* ZrSi2 in Cmcm, P trapped at a vacancy of Si, the lowest of the inequivalent Si sites, P next to 2 Si and 6 Zr: r2SCAN energy quantum of the softest of the three localised phosphorus vibrations with the host held fixed 30 meV, intermediate ħω of the three localized P modes in a rigid host lattice 35 meV, ħω_max of the three P modes (fixed host) 39 meV